DFT-PBEsol run on L10 CuPd (P4/mmm) (remark: doubtful) finished: density of states within about 0.4 eV of the Fermi energy = 0.668 states/eV per atom
PBEsol+D3(BJ) run on ordered Mg0.5Zn0.5S0.5Se0.5 (P3m1) finished: computed energy gap = 1.92 eV
DFT-PBE run on HfPdSi (hafnium palladium silicide) (Pnma), (010) facet, t_film = 5.8 Å finished: WF = 4.34 eV
DFT-PBEsol run on ordered Sc0.5In0.5N (I41/amd), (001) facet, t_film = 4.5 Å finished: IP = 3.88 eV
DFT-PBE run on ordered Cs0.5Rb0.5Ti2CP (I4mm) finished: formation energy = -0.46 eV per atom
DFT-PBEsol run on Cd2 I1 P1 (P3m1) finished: wavenumber of the lowest-lying optical phonon at the Brillouin zone centre (negative if imaginary) = 29.84 1/cm
DFT-PBE run on Ge1 Si1 W1 (I4mm), neutral W monovacancy, 27-atom supercell finished: density of states within about 0.4 eV of the Fermi energy = 0.200 states/eV per atom
PET-OMat-S+D3(BJ) (machine-learned potential) run on PbCdTe2 (lead cadmium telluride) (R3m), ultrathin sheet, 1 layer thick finished: formation energy = -0.05 eV per atom
DFT-PBE run on Ru3IrO8 (ruthenium iridium oxide) (C2/m), neutral interstitial B atom, 24-atom supercell (remark: doubtful: the average over energy may be far from the value at the Fermi level itself, and can even change the other way) finished: density of states within about 0.4 eV of the Fermi energy = 0.510 states/eV per atom
DFT-PBEsol run on RuO2 (P42/mnm), (100) surface, 8.9 Å film finished: WF = 5.64 eV; vs lab value: RuO2 (P42/mnm): work function = 5 eV (approximate, electrode)
DFT-PBE run on ordered Ba0.5Ca0.5F2 (R-3m) finished: a-axis length = 4.202 Å, c-axis lattice parameter = 20.27 Å, mass per unit volume = 4.073 g/cm3, mean nearest-neighbour (NN) spacing = 2.450 Å, minimum interatomic distance = 2.340 Å
DFT-PBEsol run on ordered Mg0.5Cd0.5Te (P3m1), neutral Cd monovacancy, 36-atom supercell finished: average outward movement of the atoms coordinating the defect site = -0.261 Å, max. displacement of host atoms = 0.307 Å